Calculated properties

[r²SCAN+rVV10 with HSE06 band edges] Bi2AgSe3Cl in P21/m, tin incorporated on the bismuth sublattice, 2e site (0.19, 0.25, 0.93): E(-/+) - E_VBM = 0.46 eV, E_CBM - E(-/+) = 0.64 eV